Calculations on Cd4Mn6S3Se6Te (No. 6) (alternating spin-up and spin-down (010) planes) with HLE17 yield a max. atomic spin moment m_s of 4.487 Bohr magnetons.